SnSiO4 in Imm2; PBE; effective mass of electrons: 0.76 m0